Simulation summary

Calculations on FeCo2Pt (P4/mmm) with DFT-PBE yield a largest atomic moment of 2.85 μB, a magnetisation of 1.53 T, a size of the spin polarisation at Fermi level of 63 % and a lead of parallel spins over the best other order of 110 meV per magnetic atom. With DFT (r2SCAN), we obtain for norsethite-type BaFeC₂O₆ (R3̄m) (remark: the magnetic order is undecided) a largest atomic moment of 3.43 μB and a magnetisation of 0.00 T. Calculations on Mn₂BO₆C (P1̄) with DFT (r2SCAN) yield a formation energy of -2.03 eV/atom. With DFT (r2SCAN), we obtain for Pb₄RbCs₃ (Pmn2₁) a volume of 50.2 Å³/atom. Calculations on BiK₃Cs₃As (P6̄m2) with DFT-PBE yield a density of 3.33 g/cm³, an energy above competing phases of 38 meV/atom, a cohesive energy of 1.59 eV/atom and a states at Fermi level of 0.07 per eV per atom. With DFT (r2SCAN), we obtain for AlMn₃C (Pm3̄m) a density of 5.46 g/cm³, an energy above competing phases of -8 meV/atom, a cohesive energy of 4.36 eV/atom and a states at Fermi level of 0.52 per eV per atom. With DFT-PBE, we obtain for NiBaLi₆O₆ (R3̄m) a density of 4.10 g/cm³, an energy above competing phases of 76 meV/atom and a cohesive energy of 4.21 eV/atom. As measured, Mg3Si2O9H4 (P31m) has a density of 2.55 g/cm³ (lizardite). With r2SCAN+D3, we obtain for lizardite-1T (Mg₃Si₂O₉H₄) a density of 2.63 g/cm³ and an energy above competing phases of -11 meV/atom. With hybrid DFT (HSE06), we obtain for Mn18VO20 (P-42m) a band gap by HSE06 of 1.25 eV. Calculations on NbFeLi₃O₅ (C2/c) with r2SCAN+U yield a volume of 9.3 Å³/atom. Calculations on Fe₃Pb₂O₈ (C2/m) with DFT (r2SCAN) yield a largest atomic moment of 3.74 μB and a size of the spin polarisation at Fermi level of 56 %. With r2SCAN+rVV10, we obtain for SnO2 (P-3m1) a calculated excess of a free layer's least direct gap over its band gap of 0.60 eV, a depth of a free layer's highest filled level below the vacuum's of 8.75 eV, a step in the vacuum level across a free layer of 0.00 eV, a calculated excess of a free layer's band gap over the crystal's of 0.94 eV and a net moment of a free layer of 0 μB per nm².